Calculated properties

RPBE on r2SCAN geometries run on TaSi2 (P6222), Mg on Si's site, rich limits set by the pure elements or spontaneous vacancies, ignoring other compounds (remark: not checked against measurements) finished: dissolution energy of Mg from bulk Mg (Ta-rich) = 0.56 eV, dissolution energy of Mg from bulk Mg (Si-rich) = 1.22 eV